Calculated properties

| Crystal | System | Theory | Remark | Electron affinity (EA) [eV] |
|---|---|---|---|---|
| Hf2ZrS6 (hafnium zirconium sulfide) | isolated sheet, under an in-plane biaxial strain of +1.5% | GGA-PBEsol | - | 5.21 |
| tungsten disulphide | isolated sheet, under an in-plane biaxial strain of +4% | HSE | - | 4.56 |
| GeSb2Se2Te2 | isolated sheet | LDA | doubtful | 4.12 |
| bismuth(III) sulfide | isolated sheet | GGA-PBEsol | - | 5.37 |